Computed values

At the rigid-ion Morse (force field) level, trigonal Co1 O2 Zn1 (space group No. 156) (remark: not the ground state) shows a volume of 11.8 Å³/atom.
At the r2SCAN+D3(BJ) level, monoclinic As4 O1 Se1 (space group No. 7) (at 3 GPa) shows a density of states within about 0.4 eV of the Fermi level of 0.292 states/eV per atom.
According to DFT-PBEsol, B1 indium(III) nitride has a shear modulus (Hill average) of 105.7 GPa, a Young's modulus (Hill average) of 265.6 GPa, an elastic constant C11 of 291.4 GPa, an elastic constant C12 of 126.4 GPa, an elastic constant C44 of 124.8 GPa and a Poisson's ratio (Hill average) of 0.256.
According to PET-OMat-S (machine-learned potential), trigonal As1 Ga3 N2 (space group No. 156) (-0.5% biaxial strain in the (0001) plane) has a volume of 15.1 Å³/atom.
At the DFT-PBE level, cubic Co1 Ir1 Mo6 (space group No. 200) (+1.5% biaxial strain in the (111) plane) shows a density of states within about 0.2 eV of the Fermi level of 1.245 states/eV per atom, a spin polarisation near the Fermi level of -11.52 %, a largest spin moment on one atom of 1.235 μB, an energy relative to the unstrained cell of 7.000 meV/atom and a mean in-plane stress, positive in tension of 5.038 GPa.
At the DFT-r2SCAN level, triclinic lutetium orthotantalate (LuTaO<sub>4</sub>) (space group No. 1) (remark: doubtful: it includes the strain energy of another functional's geometry) shows an energy of formation of -3.45 eV/atom.
At the PBE+D3(BJ) level, monoclinic Al4 Se3 Te3 (space group No. 10) (-1% biaxial strain in the (001) plane) shows a volume of 23.7 Å³/atom.
At the SCAN level, tetragonal Cd1 Li6 O4 (space group No. 137) shows a calculated band gap of 3.25 eV.
At the DFT-r2SCAN level, Au2AgSn (space group P-6m2) (-0.8% biaxial strain in the (0001) plane) shows a volume of 21.7 Å³/atom.
In experiments on LiF (Fm-3m), the band gap is 13.7 eV (rock salt, mostly low-temperature values). At the DFT-PBEsol level, griceite (lithium fluoride) shows a calculated smallest direct gap of 8.979 eV.
According to DFT-PBEsol, rhombohedral Ag1 Ni1 (space group No. 166) has a density of states within about 0.2 eV of the Fermi level of 1.095 states/eV per atom, a mean Fermi velocity of 3.020 10⁵ m/s, a spin polarisation near the Fermi level of -57.10 % and a largest spin moment on one atom of 0.369 μB.
At the TPSS level, cubic perovskite strontium tin oxide shows an energy of formation of -2.27 eV/atom.